DFT results

Task: estimate the PBEsol on HSE06 geometries result for C on B's site next to interstitial H in BN in F-43m (charge -1, spin 1/2, about Cs symmetry, nucleus: B with 4 N at 1.53 to 1.57 Å, 2.21 Å from the atom with the most spin, mean of 2 alike) (remark: this charge is never the stable one).
Answer: isotropic ¹¹B hyperfine coupling a 3.88 MHz, axial ¹¹B hyperfine coupling b (A∥ = a + 2b) 1.05 MHz, quadrupole coupling eQVzz/h of ¹¹B -0.22 MHz and net spin on the atom (in its Voronoi cell) 0.011 electrons